compound & symmetry & theory & hole effective mass mh* at 4° to the [101] axis [m₀] & mh* (∥ b) [m₀] & hole effective mass mh* at 6° to the [101̄] axis [m₀] \\
\hline
CoLi₄GeO₆ & C2, No. 5 & r2SCAN+U & 1.4 & 2.9 & 21 \\